At the ωB97M-V/C-PCM//B3LYP-D4 level, the aqueous cleavage of the Si-Si bond of SiF3-SiH2PH2 (a cluster model of phosphorus-doped silicon) by F⁻ (3 further explicit waters, etchant at 1 mol/L, associative path) (remark: this method missed its lab check; no saddle was found, so a constrained structure stands in for it) shows a relative Gibbs energy of TS1 (Si-F formation, 25 °C, separated reactants taken as zero) of 34.0 kJ/mol.
According to RPBE on r2SCAN geometries, the recoil ejection of Hf from the surface of Cl-modified a-HfO2 (O → 2 Cl, 0.8 per nm²), initially bare (kick along the outward normal to the Hf atom, which has 5 Hf-O and 1 Hf-Cl bonds to the surface and lies 1.50 Å below the highest atom, 1.19 nm² cell at 0 K) (remark: not checked against measurements; a learned potential made the glass) has a single-point removal energy of neutral Hf with no geometry optimization of 21.83 eV.
According to r2SCAN+rVV10, single Hf atom on suspended single-layer GaSe with one V_Se in the top face (where it lands from above) (remark: this method missed its lab check) has a height above the mid-plane of the sheet of 2.84 Å.
According to r2SCAN ΔSCF, an O atom (neighbours Ga at 1.85 Å (which has 4 O), Ga at 1.87 Å (3 O), Ga at 1.92 Å (4 O); 2.62 Å from the defect) at an O vacancy holding two H (charge 0; as two H on metals; the missing O was bonded to 3 Ga; nearest metals Ga at 1.9 Å, Ga at 2.0 Å, Ga at 2.1 Å, Ga at 3.7 Å and Ga at 3.9 Å) in In-Ga-O in the amorphous phase (In:Ga at. ratio 1:5) (remark: not checked against measurements; a learned potential made the glass) has an O 1s BE shift vs. mean O BE of the defect-free film of 0.56 eV.
At the B3LYP-D4/C-PCM level, the second intermediate of aqueous Si-Ge bond oxidation by H2SO5 in the SiGe cluster model SiH(OH)2-GeH3 (3 further explicit waters, etchant at 1 mol/L, its parts already together, multistep oxidation; at this point: adduct) shows a d(Si–Ge) for the bond to the leaving group of 2.400 Å.
According to optB86b-vdW on r2SCAN geometries, vacancy-mediated silver diffusion in HfC (hafnium carbide) (No. 225) (on C's site, paired with a vacancy of C, rich limits set by the pure elements or spontaneous vacancies, ignoring other compounds) (remark: the same calculation in r2SCAN missed its lab check; diffusion in real samples may be far faster) has an E_a for diffusion, equilibrium c_v, Hf-rich of 3.63 eV and an E_a for diffusion, equilibrium c_v, C-rich of 5.04 eV.
According to rev-vdW-DF2, the band of the rock of CH3 bonded to N (mixed with the antisymmetric N-C stretch of CH3 bonded to N; the 4th highest in wavenumber of 4 such; one mode per cell) at the reacting site after the step SiMe3(NMe2) → SiMe3* + NMe2* on Ge(100)-p(2×2) (clean, buckled dimers) (1.3 nm² cell) (remark: the product may have lower forms) has a vibrational frequency in the harmonic approximation of 1036 1/cm.
At the r2SCAN level, an O atom (bonded to 1 In and 3 Zn; 2.97 Å from the defect) at an O vacancy holding two H (charge +2; as one H on metal and a hydroxyl; the missing O was bonded to 4 Zn; nearest metals Zn at 1.7 Å, Zn at 2.0 Å, Zn at 2.2 Å, Zn at 2.6 Å and In at 3.1 Å) in In-Zn-O in the amorphous phase (In:Zn at. ratio 1:5) (remark: not checked against measurements; a learned potential made the glass; includes a lasting rearrangement of the glass; without the cell's charged background, about 0.2 eV higher per unit of positive charge; with the core hole its sign may differ) shows an O 1s binding energy shift in the initial-state approximation, relative to the O mean in the pristine film of 0.25 eV and a defect-induced initial-state shift in the O 1s binding energy of the same atom of -0.01 eV.
At the one-shot HSE06 on r2SCAN+rVV10 orbitals and geometries level, an unsupported (101) nanosheet comprising 6 cationic layers of t-ZrO2 (P42/nmc) (indexed on a 3.6 × 3.6 × 5.2 Å cell, with 2 H2O taken up on each face, doped with 2 Gd for Zr and 1 O vacancy per 45 Å² cell, dopants in the second cation layer) (remark: the same calculation in r2SCAN+rVV10 missed its lab check; includes a lasting rearrangement of the host) shows a segregation energy (mid-film reference, negative values favorable) of -0.266 eV per Gd.
According to LAK on r2SCAN geometries, an O atom (bonded to 3 In at 2.07 to 2.31 Å) in amorphous In-Ga-Zn oxide (In:Ga:Zn = 10:1:1) (defect-free, quenched sample 7) (remark: such values missed their lab check; a learned potential made the glass) has a ¹⁷O quadrupole coupling constant (C_Q) of 4.16 MHz.
At the HSE06 level, a nitrogen vacancy defect adjacent to substitutional hafnium on the aluminum site in wurtzite aluminum nitride (No. 186) (charge +1, spin 1/2, about Cs symmetry) shows a N↑ − N↓ summed over all Al atoms of 0.39 electrons, a N↑ − N↓ summed over all Hf atoms of 0.36 electrons and a N↑ − N↓ summed over all N atoms of 0.25 electrons.
According to PBEsol ΔSCF on r2SCAN geometries, a Hf atom (bonded to 5 O at 2.03 to 2.27 Å and 1 N at 2.05 Å; bonded to the added N; 3.0 Å into the monoclinic HfO2(010) from the electrode's outer plane) at N on O's site (1.5 Å into the monoclinic HfO2(010) from the electrode's outer plane) in a stack of TiN(001)/m-HfO2(010)/TiN(001) (+7.5 O/nm²) (remark: atoms' shifts narrowly missed their lab check; one small model of the interface; includes a wider rearrangement of the stack; the oxide's binding energies are probably too high) has a Hf 4f binding-energy shift from gaseous HfF4 (Fermi-level reference for the solid, vacuum-level reference for the gas) of -9.14 eV.